Calculated properties

formula	symmetry	theory	remark	result
OsSbTe	P2₁	G0W0 with spin-orbit coupling	-	computed band gap E_g 1.23 eV
FeScGeSe₅	R3m	r2SCAN+rVV10	the magnetic order is undecided	net spin moment 0.00 μB per atom
Th₂Mn₃Al(213̄1)	R3̄m	r2SCAN	-	electron work function 3.34 eV
gamma-In₂Se₃(0001)	P6₁	r2SCAN+rVV10	perhaps lowered by a distortion	surface energy 0.37 J/m2